Simulation summary

AM05 run on Sc2PSbO8 (space group Cmmm) (remark: doubtful: it includes the strain energy of another functional's geometry) finished: formation energy = -2.36 eV per atom